According to r2SCANh, lead tin cadmium telluride (Pb₂Sn₂CdTe₅) [P3m1, no. 156] has a computed smallest valence-to-conduction band gap at the same k-point of 1.371 eV. According to DFT-HSE06, AuHg₂BSe₂S₂ [Pmn2₁, no. 31] has a computed smallest valence-to-conduction band gap at the same k-point of 1.395 eV. According to PET-OMat-S (machine-learned potential), Nb₃Mo₅ intermetallic [Amm2, no. 38] has an E_form of -0.07 eV per atom. At the PBEsol+D3(BJ) level, cubic gallium(III) nitride (+3% shear strain between [110] and [001]) shows a lowest zone-centre optic mode frequency (negative when imaginary) of 543.2 cm⁻¹, a one-third of the trace of the high-frequency dielectric tensor of 5.924 and a n_∞ (orientational average) of 2.434. In experiments on unstrained GaN (sphalerite, F-43m), the refractive index is 2.3 (298 K, average between LO phonon and gap (n infinity)). In experiments on unstrained GaN (zinc blende, F-43m), the electronic permittivity is 5.35 (single crystal, 300 K). At the DFT-HSE06 level, Hf₄Au₄InGa₃ intermetallic [P-43m, no. 215] (at 4 GPa) shows an a-axis lattice constant of 6.227 Å, a crystal density of 12.56 g/cm³, a mean NN distance of 2.682 Å, a minimum first-shell coordination distance d_min of Ga of 2.682 Å, a longest Ga–neighbour distance in the first coordination sphere of 2.682 Å and a volumetric change of -2.812 %. At the MACE-MPA-0 (machine-learned potential) level, barium tin oxide (Ba₄Sn₃O₁₀) [I4/mmm, no. 139] (remark: without LO-TO splitting) shows a highest Γ-point phonon frequency of 598 cm⁻¹. According to r2SCAN+D3(BJ), BTeF [R3m] has a m_e* of 0.34 m_0. At the HSE06+BSE level, radium strontium selenide (RaSr₂Se₃) [P-3m1, no. 164] (+2% biaxial strain in the (11-20) plane) shows a n at 589 nm including e–h interaction of 2.563.